First-principles data

## tetragonal Ga₂AsBi [I4̄2d]
DFT (PBEsol) results
bulk modulus B_0: 53 GPa